Calculated properties

N6Sc5Y [C2/m]; r2SCAN meta-GGA; mean electron mass 0.25 electron masses
Mg6Sn2Ge [Immm]; r2SCAN meta-GGA; mean electron mass 0.29 electron masses
F6HgRh [R-3]; r2SCAN meta-GGA; mean electron mass 16.00 electron masses
defect chalcopyrite ZnGa2Te4 [I-4]; r2SCAN+rVV10; mean electron mass 0.40 electron masses
AgC2N3 [P3_121]; r2SCAN+rVV10; mean electron mass 0.62 electron masses
AuAlSe2 [P42/m]; r2SCAN+rVV10; mean electron mass 0.65 electron masses
C10H8Cl2CuN2 [P-1]; r2SCAN+rVV10; mean electron mass 11.00 electron masses
ClNpS [Pmmn]; r2SCAN+rVV10; mean electron mass 7.30 electron masses